Calculated properties

ωB97X-D3(BJ) run on gaseous Hf(iPr)(NMe2)3, name: tris(dimethylamido)(isopropyl)hafnium finished: center-to-ligand Hf-C separation = 2.263 Å, center-to-ligand Hf-N separation = 2.035 Å, smallest carbon–hafnium–nitrogen angle = 105 degrees, ∠(C–Hf–N)_max = 108 degrees, smallest angle between two Hf–N bonds at the same Hf atom = 112 degrees, θ_max(N–Hf–N) = 113 degrees
ωB97X-D3(BJ) run on transition state of the gas-phase reaction Hf(CH3)2Cp2 + Si(CH3)(OSiH3)3 → Hf(CH3)3Cp + Si(OSiH3)3(cyclo[CHCHCHCHCH]), singlet path; second reactant: a molecular model of a methyl; surface modeled: a low-k organosilicate finished: length of the Hf-C bond being cleaved = 3.47 Å, Hf-C Mayer bond order (breaking bond) = 0.15, length of the Si-C bond being cleaved = 2.51 Å, Si-C Mayer bond order (breaking bond) = 0.40, r(Hf–C) for the bond being formed = 2.33 Å, Mayer bond order (MBO) of the Hf–C bond being formed = 0.75